DFT (PBEsol) predicts that neutral P on the Al site in ordered Ga0.5Al0.5P (P3m1) (36-atom supercell, elemental reference states) (remark: doubtful: it includes the strain energy of another functional's geometry) has a formation energy of 2.81 eV.

hybrid DFT (HSE06) gives a Mn atom occupying a Zn lattice site (site 3 of 3) in ordered Mg0.5Zn0.5O (P3m1) (11.1% Mn-doped) a calculated gap between filled and empty levels of 2.204 eV, a net spin moment of the cell of 5 μB and a largest spin moment on one atom of 4.023 μB.

DFT (PBE) predicts that a neutral Pd vacancy in PdAu2 (I4/mmm) (27-atom cell, Au-rich) has a formation energy of 0.62 eV.

DFT (PBE) predicts that a (100) thin film of ordered W0.5Mo0.5Si2 (~8 Å slab cut parallel to {001} of the tetragonal parent structure, with As occupying the outermost Si sites) has a work function of 4.75 eV.